Simulation summary

- orthorhombic In5N4As in Imm2: DFT (r2SCAN) (remark: without LO-TO splitting) highest phonon wavenumber at q = 0 (without LO–TO splitting) 552 cm^-1
- monoclinic Pb2Cd2SeSTe2 in Pm: DFT (r2SCAN) mean atomic volume 28.2 Å^3/atom
- trigonal MgPd3Pt2 in P-3m1: DFT (r2SCAN) calculated bandgap energy 0.00 eV
- orthorhombic Al3P2As in Imm2: GFN1-xTB (tight binding) G_VRH 35.36 GPa, polycrystalline Young's modulus (Hill) 90.69 GPa, Poisson's ratio νH in the Hill approximation 0.282, Vickers hardness (empirical model) 5.340 GPa, polycrystalline longitudinal elastic wave velocity vl 6.436 km s⁻¹, aggregate shear-wave velocity VS 3.545 km s⁻¹
- monoclinic In2PSb in Cm: MN15 calculated bandgap energy 1.44 eV
- Si3GeO8 in R-3: DFT (r2SCAN) volumetric mass density 5.173 g/cc, average distance from each atom to its closest neighbor 1.806 Å, unit cell dimension a 6.447 Å, lattice constant c 7.620 Å, avg. NN distance at the Si site (6 neighbors) 1.813 Å
- cubic Rb2AgIrF6 in Fm-3m: DFT-PBEsol frequency of the lowest Γ-point optical mode (negative values denote imaginary frequencies) -53.33 cm^-1
- hexagonal Zr6PtSb2 in P-62m, +3.6% biaxial strain in the (11-20) plane: SevenNet-l3i5 (machine-learned potential) strain energy 18.39 meV per atom, average in-plane stress (σxx + σyy)/2 (tensile > 0) 3.567 GPa
- cubic MnZrF6 in Fm-3m, +1% biaxial strain in the (001) plane, other dimensions held: hybrid DFT (HSE06) (remark: without LO-TO splitting) highest phonon wavenumber at q = 0 (without LO–TO splitting) 628 cm^-1
- C1b MnRhSb: AM05 net magnetic moment μ 1.12 μ_B/atom; vs measured: saturation moment per atom = 1.21 μB (C1_b half-Heusler)
- KBC in P63/mmc: DFT (r2SCAN) unit cell dimension a 2.854 Å, lattice constant c 9.798 Å, volumetric mass density 2.976 g/cc, average distance from each atom to its closest neighbor 2.050 Å, average distance from B to its 3 nearest neighbors 1.648 Å
- Sc2RuPt in P4/mmm, +1% biaxial strain in the (100) plane: DFT (r2SCAN) (remark: without LO-TO splitting) highest phonon wavenumber at q = 0 (without LO–TO splitting) 326 cm^-1
- SrCa2LaNi in P4/mmm: MS1 calculated bandgap energy 0.00 eV
- HfTe in I41md, +6.75% shear strain between [110] and [001]: LDA+SOC (remark: without LO-TO splitting) highest phonon wavenumber at q = 0 (without LO–TO splitting) 198 cm^-1
- Na2BiInTe4 in P2/m: DFT (r2SCAN) E_form -0.67 eV per atom
- trigonal CaTlO6Br in P312, on the lattice of CaTlO6I: GAM (remark: doubtful) static εr 18.8